crystal	symmetry	system	theory	remark	result
monoclinic HfO2	P21/c	S on O's site next to Ti on Hf's site, in its lowest form at each charge	DFT-HSE06	the supercell may bias an open shell's anisotropy; its two charges lie on unlike sites or axes; not checked against measurements	transition level above the valence band top at a hydrostatic volume change of -1.5% (0/-1) 3.759 eV; transition level above the valence band top at a hydrostatic volume change of +1.5% (0/-1) 3.923 eV; transition level above the valence band top at -2% biaxial strain in the (001) plane (0/-1) 4.232 eV; transition level above the valence band top at +2% biaxial strain in the (001) plane (0/-1) 3.635 eV; transition level above the valence band top at -1% strain under uniaxial stress along [100] (0/-1) 3.866 eV; transition level above the valence band top at +1% strain under uniaxial stress along [100] (0/-1) 3.813 eV
α-quartz SiO2	P3221, #154	K_i–C_Si pair, in its lowest form at each charge	DFT-HSE06	the supercell may bias an open shell's anisotropy; depends on the cell's size; not checked against measurements	transition level above the valence band top at a hydrostatic volume change of -1.5% (+1/0) 5.223 eV; transition level above the valence band top at a hydrostatic volume change of +1.5% (+1/0) 4.943 eV; transition level above the valence band top at -2% biaxial strain in the (001) plane (+1/0) 5.429 eV; transition level above the valence band top at -1% strain under uniaxial stress along [100] in the most favourable orientation (+1/0) 5.198 eV; transition level above the valence band top at +1% strain under uniaxial stress along [100] in the most favourable orientation (+1/0) 5.008 eV